First-principles data

Compound & Space group & Functional & Remark & Result & measured \\
\hline
NiHfTe$_4$ & P2/m & r²SCAN+rVV10 & - & largest atomic magnetic moment 0.84 μB; J$_s$ 0.00 T; absolute value of the spin polarization at E$_F$ 0.00 %; energy gain of the FM state over the most stable alternative spin configuration -18 meV per magnetic atom & - \\
LuZrFe$_8$B$_2$ & P6/mmm & DFT-r2SCAN & - & largest atomic magnetic moment 2.75 μB; J$_s$ 1.27 T; absolute value of the spin polarization at E$_F$ 17 %; energy gain of the FM state over the most stable alternative spin configuration 15 meV per magnetic atom & - \\
Cu$_2$PdO$_3$ & C2/c & r²SCAN+U & - & largest atomic magnetic moment 0.64 μB; J$_s$ 0.00 T; energy gain of the FM state over the most stable alternative spin configuration -21 meV per magnetic atom & - \\
manganous sulfide & Ibam & DFT-r2SCAN & - & largest atomic magnetic moment 4.26 μB; J$_s$ 0.00 T; energy gain of the FM state over the most stable alternative spin configuration -162.4 meV per magnetic atom & MnS (α, Fm-3m): ordered moment = 5 μB (for Mn, 4.2 K) \\
Fe$_3$C$_4$H$_6$S$_3$ & C2/m & DFT-r2SCAN & - & largest atomic magnetic moment 2.91 μB; J$_s$ 0.00 T & - \\
HfMo$_3$O$_6$ & P-1 & DFT-r2SCAN & - & largest atomic magnetic moment 0.10 μB; J$_s$ 0.01 T; absolute value of the spin polarization at E$_F$ 30 %; energy gain of the FM state over the most stable alternative spin configuration 9 meV per magnetic atom & - \\
Nb2V4InSn & Amm2 & DFT-r2SCAN & - & largest atomic magnetic moment 1.82 μB; J$_s$ 0.00 T; absolute value of the spin polarization at E$_F$ 0.00 %; energy gain of the FM state over the most stable alternative spin configuration -148 meV per magnetic atom & - \\
Nb$_2$Mn$_4$Ga$_3$C$_3$ & Cmcm & DFT-r2SCAN & - & largest atomic magnetic moment 2.69 μB; J$_s$ 0.86 T; absolute value of the spin polarization at E$_F$ 19 %; energy gain of the FM state over the most stable alternative spin configuration 16 meV per magnetic atom & - \\
K2OsNbO6 & Fm-3m & DFT-HSE06 & - & largest atomic magnetic moment 1.30 μB; J$_s$ 0.00 T; energy gain of the FM state over the most stable alternative spin configuration -169 meV per magnetic atom & - \\
MnCo2As & Fm-3m & DFT-r2SCAN & - & largest atomic magnetic moment 3.43 μB; J$_s$ 1.48 T; absolute value of the spin polarization at E$_F$ 100 %; energy gain of the FM state over the most stable alternative spin configuration 225 meV per magnetic atom & - \\
Ti$_2$Co$_3$RhIn$_2$ & P4/nmm & DFT-r2SCAN & the magnetic order is undecided & largest atomic magnetic moment 1.41 μB; J$_s$ 0.11 T; absolute value of the spin polarization at E$_F$ 40 %; energy gain of the FM state over the most stable alternative spin configuration -20 meV per magnetic atom & - \\
Ba$_2$FeCrO$_5$ & P-62m & r²SCAN+U & - & largest atomic magnetic moment 3.64 μB; J$_s$ 0.00 T; energy gain of the FM state over the most stable alternative spin configuration -120 meV per magnetic atom & - \\
Ti$_4$Fe$_3$Rh$_4$Sn$_4$ & P-43m & DFT-r2SCAN & - & largest atomic magnetic moment 2.46 μB; J$_s$ 0.08 T; absolute value of the spin polarization at E$_F$ 4 %; energy gain of the FM state over the most stable alternative spin configuration -103 meV per magnetic atom & - \\
AgNbSiS$_4$ & P2/m & r²SCAN+rVV10 & - & largest atomic magnetic moment 0.21 μB; J$_s$ 0.00 T; absolute value of the spin polarization at E$_F$ 0.00 %; energy gain of the FM state over the most stable alternative spin configuration -13 meV per magnetic atom & - \\
Ba$_2$MoN$_2$ & P6$_3$/m & r²SCAN+rVV10 & the magnetic order is undecided & largest atomic magnetic moment 0.02 μB; J$_s$ 0.02 T; absolute value of the spin polarization at E$_F$ 60 % & - \\
CoNi & Pnma & DFT-PBEsol & - & largest atomic magnetic moment 1.72 μB; J$_s$ 1.31 T; absolute value of the spin polarization at E$_F$ 72 %; energy gain of the FM state over the most stable alternative spin configuration 101 meV per magnetic atom & Co0.5Ni0.5 (alloy, fcc, Fm-3m): saturation moment per atom = 1.173 μB (298 K); CoNi (Fm-3m): ordered moment = 1.8 μB (for Co, neutron diffraction) \\